HSE06+D3(BJ) gives C14H12N2S4 [P-1] a computed Eg (direct) of 1.605 eV and an orientationally averaged effective hole mass (harmonic average) of 3.928 m_0.

PBEsol predicts that RhNaRbF₆ [#149] has an atomic volume of 18.2 A^3/atom.